{"compound": "cubic TaIrSi", "space_group": "F-43m", "method": "r2SCAN", "hole mass (harmonic mean over directions) [m_e]": 0.676}
{"compound": "orthorhombic Fe3NiB2", "space_group": "Fmm2", "method": "PBEsol", "energy of formation [eV/atom]": -0.34}